Computed values

Calculations on an In atom (bonded to 4 O; 3.75 Å from the defect) at interstitial H (charge -1; as H on metal; nearest metals Zn at 1.6 Å, Zn at 1.7 Å, Ga at 2.7 Å, Zn at 3.1 Å and In at 3.1 Å) in a-InGaZnO<sub>4</sub> at a low density of 5.24 g/cm³ with LAK on r2SCAN geometries (remark: such values missed their lab check, which had only other elements; a learned potential made the glass; usually not the lowest form at this charge) yield a quadrupole coupling C_Q of ¹¹⁵In of 249 MHz.